Computed values

compound, symmetry, functional, result
MnZnO2, P-4m2, HSE06 hybrid DFT, net spin moment 1.25 μB per atom
BeCdSSe, #115, r2SCAN meta-GGA, direction-averaged hole mass m_h (harmonic mean) 0.417 m₀